Q: What does DFT (LDA) give for polar orthorhombic HfO<sub>2</sub> (space group 29) with cation-site Tm at 12.5% and compensating O vacancies on 3.12% of the O sublattice (zero stress, single Hf<sub>28</sub>Tm<sub>4</sub>O<sub>62</sub> SQS, lowest-energy unconstrained switching path found, 32 f.u. reversed) (remark: not checked against measurements)?
A: The ferroelectric switching barrier is 30.0 meV per formula unit.

Task: estimate the r²SCAN on r²SCAN+rVV10 geometries result for intact adsorbed PEt3 on α-cristobalite SiO<sub>2</sub>(101) slab with single (Q3) silanols at a coverage of 4.9 nm⁻² (θ = 0.61 nm⁻²).
Answer: vacuum-level shift upon adsorption (vs. the adsorbate-free surface) -0.50 eV